Calculated properties

Task: estimate the LDA (VWN) result for the Pt7Ga2Sn (100) surface (space group I4/mmm, no. 139) (8.1-Å-thick slab).
Answer: calculated band gap 0.00 eV

Task: estimate the DFT (r2SCAN) result for a Zr_Ta center in TaMoN (space group P4/nmm, no. 129) (1 out of 8).
Answer: lattice constant a 3.091 Å, lattice constant c 7.817 Å, mean distance from the doped site to its 5 nearest neighbours 2.257 Å and change in volume per atom 0.957 %

Task: estimate the LDA (VWN) result for the MoPt (101) surface (space group P4/mmm, no. 123) (11.3-Å-thick slab).
Answer: calculated band gap 0.00 eV

Task: estimate the DFT (r2SCAN) result for an In_V center in TiAl3-type VPt3 (1 out of 9).
Answer: substitution energy 0.89 eV

Task: estimate the DFT (LDA) result for the Zr2TiSi2 (100) surface (space group P4/mbm, no. 127) (3.4-Å-thick slab).
Answer: density of states within about 0.2 eV of the Fermi level 1.465 states/eV per atom

Task: estimate the vdW-DF2 result for a Pb_Si center in stannite Cu2ZnSiTe4 (space group I-42m, no. 121) (1 out of 5) (remark: doubtful: it includes the strain energy of another functional's geometry).
Answer: substitution energy -0.07 eV

Task: estimate the DFT (r2SCAN) result for Sb substituting for Bi in La3Sn4Bi (space group I4/mcm) (1 in 4).
Answer: substitution energy -0.56 eV

Task: estimate the hybrid DFT (HSE06) result for the (110) surface of RuO2 (space group C2/m) (9.0 Å film).
Answer: work function 4.88 eV
In the lab, RuO2 (P42/mnm) shows a work function of 5.1 eV.

Q: What does r2SCAN-L give for a neutral V_Pd center in PdNi3B2 (space group Fmm2, no. 42) (36-site supercell)?
A: The density of states within about 0.4 eV of the Fermi level is 0.616 states/eV per atom.

Q: What does hybrid DFT (HSE06) give for a Bi_Ti center in a sheet of TiS2 (1 out of 12)?
A: The work function is 6.50 eV.

Task: estimate the DFT-PBEsol result for Hf2FeIr2CoGa2 (space group P-4m2, no. 115).
Answer: largest spin moment on one atom 0.975 μB

Task: estimate the HSE12 result for the ordered Mg0.5Zn0.5O (100) surface (space group Pmma, no. 51) (10.6-Å-thick slab) (remark: doubtful: it includes the strain energy of another functional's geometry).
Answer: surface energy 0.87 J/m2